Task: estimate the PBEsol, quasi-harmonic to first order result for Ti5Si3C [P6_3/mcm].
Answer: orientationally averaged linear TEC α at T = 300 K (GGA-PBEsol) 8.0 10⁻⁶/K, linear thermal expansivity α averaged from 300 K to 1000 K using the PBEsol functional 9.1 10⁻⁶/K, thermodynamic Gruneisen parameter γ_th from PBEsol at T = 300 K 1.48 and thermal pressure coefficient αK_T at 300 K (PBEsol) 3.83 MPa/K

Task: estimate the PBEsol, quasi-harmonic to first order result for Y2AlGe2 [P4/mbm].
Answer: orientationally averaged linear TEC α at T = 300 K (GGA-PBEsol) 14.9 10⁻⁶/K, linear thermal expansivity α averaged from 300 K to 1000 K using the PBEsol functional 15.9 10⁻⁶/K, thermodynamic Gruneisen parameter γ_th from PBEsol at T = 300 K 1.88 and thermal pressure coefficient αK_T at 300 K (PBEsol) 3.61 MPa/K

Task: estimate the PBEsol, quasi-harmonic to first order result for Zr3B5C [P-62m].
Answer: orientationally averaged linear TEC α at T = 300 K (GGA-PBEsol) 5.5 10⁻⁶/K, linear thermal expansivity α averaged from 300 K to 1000 K using the PBEsol functional 7.3 10⁻⁶/K, thermodynamic Gruneisen parameter γ_th from PBEsol at T = 300 K 1.50 and thermal pressure coefficient αK_T at 300 K (PBEsol) 4.14 MPa/K

Task: estimate the PBEsol, quasi-harmonic to first order result for Zn2Ir3Ge [P-3m1].
Answer: orientationally averaged linear TEC α at T = 300 K (GGA-PBEsol) 9.9 10⁻⁶/K, linear thermal expansivity α averaged from 300 K to 1000 K using the PBEsol functional 10.3 10⁻⁶/K, thermodynamic Gruneisen parameter γ_th from PBEsol at T = 300 K 2.47 and thermal pressure coefficient αK_T at 300 K (PBEsol) 7.21 MPa/K

Task: estimate the PBEsol, quasi-harmonic to first order result for La2Hg2Cd12Zn3 [C2/m].
Answer: orientationally averaged linear TEC α at T = 300 K (GGA-PBEsol) 22.5 10⁻⁶/K, thermodynamic Gruneisen parameter γ_th from PBEsol at T = 300 K 2.41 and thermal pressure coefficient αK_T at 300 K (PBEsol) 4.69 MPa/K

Q: What does PBEsol, quasi-harmonic to first order give for RuTaSb [F-43m]?
A: The orientationally averaged linear TEC α at T = 300 K (GGA-PBEsol) is 5.7 10⁻⁶/K, the linear thermal expansivity α averaged from 300 K to 1000 K using the PBEsol functional is 6.0 10⁻⁶/K and the thermodynamic Gruneisen parameter γ_th from PBEsol at T = 300 K is 1.62.

Q: What does PBEsol, quasi-harmonic to first order give for Th2PtGe2 [P63mc]?
A: The orientationally averaged linear TEC α at T = 300 K (GGA-PBEsol) is 9.6 10⁻⁶/K, the linear thermal expansivity α averaged from 300 K to 1000 K using the PBEsol functional is 10.0 10⁻⁶/K and the thermodynamic Gruneisen parameter γ_th from PBEsol at T = 300 K is 1.81.

Q: What does PBEsol, quasi-harmonic to first order give for OsCa2H6 [Fm-3m]?
A: The orientationally averaged linear TEC α at T = 300 K (GGA-PBEsol) is 17.6 10⁻⁶/K and the thermodynamic Gruneisen parameter γ_th from PBEsol at T = 300 K is 1.51.

Q: What does PBEsol, quasi-harmonic to first order give for Zn5Al [Cmmm]?
A: The orientationally averaged linear TEC α at T = 300 K (GGA-PBEsol) is 27.6 10⁻⁶/K and the thermodynamic Gruneisen parameter γ_th from PBEsol at T = 300 K is 2.52.

Q: What does PBEsol, quasi-harmonic to first order give for Sr2PdPtP2 [Imm2]?
A: The orientationally averaged linear TEC α at T = 300 K (GGA-PBEsol) is 11.7 10⁻⁶/K, the linear thermal expansivity α averaged from 300 K to 1000 K using the PBEsol functional is 12.3 10⁻⁶/K and the thermodynamic Gruneisen parameter γ_th from PBEsol at T = 300 K is 1.64.

Task: estimate the PBEsol, quasi-harmonic to first order result for Sn3PtBa [I4mm].
Answer: orientationally averaged linear TEC α at T = 300 K (GGA-PBEsol) 12.5 10⁻⁶/K, linear thermal expansivity α averaged from 300 K to 1000 K using the PBEsol functional 12.9 10⁻⁶/K, thermodynamic Gruneisen parameter γ_th from PBEsol at T = 300 K 1.69 and thermal pressure coefficient αK_T at 300 K (PBEsol) 2.60 MPa/K

Q: What does PBEsol, quasi-harmonic to first order give for ZnNbSb [P4/nmm]?
A: The orientationally averaged linear TEC α at T = 300 K (GGA-PBEsol) is 11.3 10⁻⁶/K, the linear thermal expansivity α averaged from 300 K to 1000 K using the PBEsol functional is 12.0 10⁻⁶/K, the thermodynamic Gruneisen parameter γ_th from PBEsol at T = 300 K is 1.82 and the thermal pressure coefficient αK_T at 300 K (PBEsol) is 3.92 MPa/K.

Task: estimate the PBEsol, quasi-harmonic to first order result for Ru2AcSi2 [I4/mmm].
Answer: orientationally averaged linear TEC α at T = 300 K (GGA-PBEsol) 7.2 10⁻⁶/K, linear thermal expansivity α averaged from 300 K to 1000 K using the PBEsol functional 7.7 10⁻⁶/K and thermodynamic Gruneisen parameter γ_th from PBEsol at T = 300 K 1.16

Task: estimate the PBEsol, quasi-harmonic to first order result for LaB2C2 [P4/mbm].
Answer: orientationally averaged linear TEC α at T = 300 K (GGA-PBEsol) 5.2 10⁻⁶/K, linear thermal expansivity α averaged from 300 K to 1000 K using the PBEsol functional 6.5 10⁻⁶/K and thermodynamic Gruneisen parameter γ_th from PBEsol at T = 300 K 1.13

Task: estimate the PBEsol, quasi-harmonic to first order result for AlNdSi [I4_1md].
Answer: orientationally averaged linear TEC α at T = 300 K (GGA-PBEsol) 9.7 10⁻⁶/K, linear thermal expansivity α averaged from 300 K to 1000 K using the PBEsol functional 10.5 10⁻⁶/K and thermodynamic Gruneisen parameter γ_th from PBEsol at T = 300 K 1.45

Task: estimate the PBEsol, quasi-harmonic to first order result for ZrScN2 [R-3m].
Answer: orientationally averaged linear TEC α at T = 300 K (GGA-PBEsol) 6.7 10⁻⁶/K, linear thermal expansivity α averaged from 300 K to 1000 K using the PBEsol functional 8.1 10⁻⁶/K, thermodynamic Gruneisen parameter γ_th from PBEsol at T = 300 K 1.68 and thermal pressure coefficient αK_T at 300 K (PBEsol) 4.70 MPa/K

Task: estimate the PBEsol, quasi-harmonic to first order result for SrB2C6 [P6/mmm].
Answer: orientationally averaged linear TEC α at T = 300 K (GGA-PBEsol) 4.2 10⁻⁶/K, linear thermal expansivity α averaged from 300 K to 1000 K using the PBEsol functional 5.6 10⁻⁶/K, thermodynamic Gruneisen parameter γ_th from PBEsol at T = 300 K 0.81 and thermal pressure coefficient αK_T at 300 K (PBEsol) 1.23 MPa/K

Q: What does PBEsol, quasi-harmonic to first order give for Ti2CP [P63/mmc]?
A: The orientationally averaged linear TEC α at T = 300 K (GGA-PBEsol) is 6.8 10⁻⁶/K, the linear thermal expansivity α averaged from 300 K to 1000 K using the PBEsol functional is 8.2 10⁻⁶/K and the thermodynamic Gruneisen parameter γ_th from PBEsol at T = 300 K is 1.45.

Q: What does PBEsol, quasi-harmonic to first order give for CdHo [Pm-3m]?
A: The orientationally averaged linear TEC α at T = 300 K (GGA-PBEsol) is 11.5 10⁻⁶/K, the linear thermal expansivity α averaged from 300 K to 1000 K using the PBEsol functional is 11.5 10⁻⁶/K and the thermodynamic Gruneisen parameter γ_th from PBEsol at T = 300 K is 1.31.

Q: What does PBEsol, quasi-harmonic to first order give for Ir5Mg2B2As [P4/mbm]?
A: The orientationally averaged linear TEC α at T = 300 K (GGA-PBEsol) is 8.5 10⁻⁶/K, the linear thermal expansivity α averaged from 300 K to 1000 K using the PBEsol functional is 9.3 10⁻⁶/K, the thermodynamic Gruneisen parameter γ_th from PBEsol at T = 300 K is 2.07 and the thermal pressure coefficient αK_T at 300 K (PBEsol) is 5.79 MPa/K.

Q: What does PBEsol, quasi-harmonic to first order give for GaCd4Pd3 [I4/mcm]?
A: The orientationally averaged linear TEC α at T = 300 K (GGA-PBEsol) is 16.2 10⁻⁶/K, the linear thermal expansivity α averaged from 300 K to 1000 K using the PBEsol functional is 16.5 10⁻⁶/K, the thermodynamic Gruneisen parameter γ_th from PBEsol at T = 300 K is 2.23 and the thermal pressure coefficient αK_T at 300 K (PBEsol) is 5.19 MPa/K.

Task: estimate the PBEsol, quasi-harmonic to first order result for TiP2 [P4/nmm].
Answer: orientationally averaged linear TEC α at T = 300 K (GGA-PBEsol) 10.1 10⁻⁶/K, linear thermal expansivity α averaged from 300 K to 1000 K using the PBEsol functional 11.3 10⁻⁶/K and thermodynamic Gruneisen parameter γ_th from PBEsol at T = 300 K 1.64

Q: What does PBEsol, quasi-harmonic to first order give for Pd4BaGe12 [Im-3]?
A: The orientationally averaged linear TEC α at T = 300 K (GGA-PBEsol) is 10.4 10⁻⁶/K, the linear thermal expansivity α averaged from 300 K to 1000 K using the PBEsol functional is 10.9 10⁻⁶/K, the thermodynamic Gruneisen parameter γ_th from PBEsol at T = 300 K is 1.44 and the thermal pressure coefficient αK_T at 300 K (PBEsol) is 3.01 MPa/K.

Task: estimate the PBEsol, quasi-harmonic to first order result for BiTl3Hg [I4mm].
Answer: orientationally averaged linear TEC α at T = 300 K (GGA-PBEsol) 35.1 10⁻⁶/K, thermodynamic Gruneisen parameter γ_th from PBEsol at T = 300 K 2.64 and thermal pressure coefficient αK_T at 300 K (PBEsol) 3.87 MPa/K